Calculated properties

When the strontium-hydrogen pair (Sr_{La}–H_{i}) in hexagonal lanthanum(III) oxide (space group P-3m1) (charge 0, C1 symmetry, atom: the defect's H, with 1 O, 1 Sr and 2 La as neighbours) is calculated with r2SCAN, the on-site force constant along the stiffest axis (all other atoms fixed) is 43.0 eV/Å², the on-site force constant along the intermediate principal axis (all other atoms fixed) is 4.67 eV/Å², the smallest eigenvalue of the on-site force-constant matrix with all other atoms held fixed is 1.05 eV/Å² and the H − D isotopic difference in harmonic zero-point vibrational energy (ZPVE) is 89 meV. We ran r2SCAN on the antimony-silicon pair (SbGe–SiGe) in germanium (at the measured lattice, charge +1, C3v symmetry, atom: the defect's Si, with 3 Ge and 1 Sb as neighbours) and found that its on-site force constant along the stiffest axis (all other atoms fixed) is 12.9 eV/Å², its on-site force constant along the intermediate principal axis (all other atoms fixed) is 12.9 eV/Å² and its smallest eigenvalue of the on-site force-constant matrix with all other atoms held fixed is 11.3 eV/Å².